First-principles data

We ran DFT (LDA) on a Ni-for-Au substitution in Y$_{3}$Au$_{2}$Al$_{3}$ (No. 157) (substituted fraction x = 1/6) and found that its electronic DOS in a window of about ±0.4 eV centered on the Fermi energy is 0.660 states/eV per atom.
When a neutral Cu vacancy (8-fold site) in Zr2PdNiCu2Ga2 (P-4m2) (32-atom cell) is calculated with DFT-PBEsol, the electronic DOS in a window of about ±0.4 eV centered on the Fermi energy is 0.466 states/eV per atom.
We ran r²SCAN+rVV10 on a Pt-for-Pd substitution in Ba$_{2}$Pd$_{6}$AuB (No. 166) (substituted fraction x = 1/24) and found that its electronic DOS in a window of about ±0.4 eV centered on the Fermi energy is 0.246 states/eV per atom.
We ran DFT-PBEsol on a Sb-for-Sn substitution in GeSi$_{5}$C$_{5}$Sn (No. 6) (substituted fraction x = 1/4) and found that its electronic DOS in a window of about ±0.4 eV centered on the Fermi energy is 0.113 states/eV per atom.
We ran DFT-r2SCAN on V$_{4}$Pd$_{3}$ (No. 191) and found that its electronic DOS in a window of about ±0.4 eV centered on the Fermi energy is 1.098 states/eV per atom.
We ran DFT-PBEsol on neutral Ru on the Si site in Ru$_{5}$Si$_{3}$ (No. 193) (32-atom supercell) and found that its electronic DOS in a window of about ±0.4 eV centered on the Fermi energy is 0.762 states/eV per atom.
We ran rVV10 on a Te-for-I substitution (site 3 of 3) in ordered TiBr$_{0.5}$I$_{2.5}$ (No. 38) (substituted fraction x = 1/20) (remark: doubtful: the moment doesn't fit the electron count, so bands are partly filled on this k-mesh) and found that its electronic DOS in a window of about ±0.4 eV centered on the Fermi energy is 0.702 states/eV per atom, its degree of spin polarisation around E$_{F}$ is 21.65 %, its net magnetic moment of the simulation cell (spin only) is 1.194 Bohr magnetons and its maximum local spin moment is 0.543 Bohr magnetons.
When a neutral Ga-on-Sr antisite in SrRhAuGa2 (P4/nmm) (30-atom cell) is calculated with r²SCAN+SOC, the electronic DOS in a window of about ±0.4 eV centered on the Fermi energy is 0.399 states/eV per atom.
When the neutral Cu vacancy in SrCuSi$_{3}$ (No. 107) (25-atom supercell) is calculated with DFT-HSE06, the electronic DOS in a window of about ±0.4 eV centered on the Fermi energy is 0.225 states/eV per atom.
We ran DFT-HSE06 on a Se-for-P substitution (site 1 of 2) in La$_{5}$P$_{4}$S (No. 12) (substituted fraction x = 1/12) and found that its electronic DOS in a window of about ±0.4 eV centered on the Fermi energy is 0.221 states/eV per atom.
When LaPtSn (No. 157) is calculated with DFT-PBEsol, the electronic DOS in a window of about ±0.4 eV centered on the Fermi energy is 0.394 states/eV per atom.
We ran DFT-r2SCAN on Hf substituting for Zr (site 3 of 3) in Zr5Ru (P4/mmm) (1 in 20) and found that its electronic DOS in a window of about ±0.4 eV centered on the Fermi energy is 1.061 states/eV per atom.